At the r2SCAN+rVV10 level, polar orthorhombic (Pca21) HfO2 with Ti on 6.25% of the cation sites (clamped to the polar phase's (001) plane at -1% biaxial strain, in its own lowest orientation, one quasi-random Hf30Ti2O64 cell) shows an effective coordination number of Ti of 6.3, a mean bond length of Ti of 2.025 Å, an effective coordination number of Hf of 6.8, a mean bond length of Hf of 2.122 Å, an effective coordination number of O of 3.4 and a mean bond length of O of 2.112 Å.